Computed values

When a substitutional indium impurity at the lead site (site 2 of 2) in rhombohedral LiIrPb2O6 (R3) (substitution level 1/8) is calculated with GGA-PBEsol, the electronic density of states near the Fermi level (within about 0.4 eV) is 0.391 states/eV per atom.